With r2SCAN, we obtain for a N-on-O substitution (site 1 of 3) in Ta2O5 (#12) (5% N) a cell spin magnetic moment of 0.999 μ_B. Calculations on a Ga-on-Ge substitution (site 2 of 3) in Ge3Si3N8 (#6) (1 in 6) with PBE (remark: doubtful: the moment doesn't fit the electron count, so bands are partly filled on this k-mesh) yield a cell spin magnetic moment of 0.700 μ_B and a largest on-site spin moment of 0.129 μ_B. Calculations on a neutral vacancy on the Hf sublattice (site 1 of 2) in Hf3ZrO8 (#25) (24-atom cell) with LDA yield a cell spin magnetic moment of 4 μ_B and a largest on-site spin moment of 0.698 μ_B. Calculations on an Ag-on-Si substitution (site 1 of 2) in GeSi3O8 (#65) (1 in 6) with PBEsol (remark: doubtful) yield a cell spin magnetic moment of 0.500 μ_B and a largest on-site spin moment of 0.180 μ_B. With mBJ, we obtain for Hg substituting for Sc in ScIn3N4 (Pm-3m) (1 in 4) a cell spin magnetic moment of 1 μ_B and a largest on-site spin moment of 0.126 μ_B. Calculations on a neutral Bi-on-Te antisite (site 2 of 7) in GeBi3SbTe7 (P3m1) (36-atom cell) with HSEsol (remark: doubtful) yield a cell spin magnetic moment of 0.018 μ_B and a largest on-site spin moment of 0.003 μ_B. With r²SCAN+D3(BJ), we obtain for a Si-on-Al substitution (site 3 of 3) in GaAlN2 (#156) (16.7% Si) (remark: doubtful) a cell spin magnetic moment of 0.419 μ_B and a largest on-site spin moment of 0.127 μ_B. Calculations on a neutral vacancy on the Cl sublattice in Ca2AsCl (#156) (36-atom cell) with HSE06@PBE (remark: doubtful: a single step from semilocal orbitals may not be sound here) yield a cell spin magnetic moment of 1 μ_B and a largest on-site spin moment of 0.016 μ_B. With r²SCAN+rVV10, we obtain for a neutral vacancy on the Cd sublattice in spinel CdAl2S4 (#227) (28-atom cell) (remark: doubtful: the moment doesn't fit the electron count, so bands are partly filled on this k-mesh) a cell spin magnetic moment of 1.469 μ_B and a largest on-site spin moment of 0.187 μ_B. With r²SCAN+D3(BJ), we obtain for Bi substituting for Hf in HfZr2S6 (P-3m1) (1 in 4) (remark: doubtful) a cell spin magnetic moment of 0.126 μ_B and a largest on-site spin moment of 0.012 μ_B. Calculations on Fe substituting for Mg in wurtzite MgO (P63mc) (1 in 18) with PBEsol yield a cell spin magnetic moment of 4.074 μ_B and a largest on-site spin moment of 3.476 μ_B. Calculations on Pb substituting for Cr in NaLiCr2F8 (Immm) (1 in 6) with WC yield a cell spin magnetic moment of 14 μ_B and a largest on-site spin moment of 2.753 μ_B. With r²SCAN+D3(BJ), we obtain for I substituting for S (site 1 of 4) in AlS (P63mc) (1 in 24) (remark: doubtful) a cell spin magnetic moment of 0.375 μ_B and a largest on-site spin moment of 0.017 μ_B. With AM05, we obtain for a neutral vacancy on the S sublattice (site 2 of 2) in Hf3S4Se2 (#164) (36-atom cell) (remark: doubtful: the moment doesn't fit the electron count, so bands are partly filled on this k-mesh) a cell spin magnetic moment of 1.218 μ_B and a largest on-site spin moment of 0.292 μ_B. With r2SCAN, we obtain for an In-on-Zn substitution in Zn4TeSe3 (#215) (1 in 16) (remark: doubtful) a cell spin magnetic moment of 0.926 μ_B. Calculations on neutral antisite As on the Ga sublattice (site 5 of 7) in Ga7PAs4Sb2 (#8) (42-atom cell) with HSE03 yield a cell spin magnetic moment of 0.007 μ_B and a largest on-site spin moment of 0.000 μ_B.